Computed values

Task: estimate the r²SCAN+rVV10 result for Hg$_2$In$_2$PaI$_6$ (space group C2/m, No. 12).
Answer: V/N 42.5 A^3/atom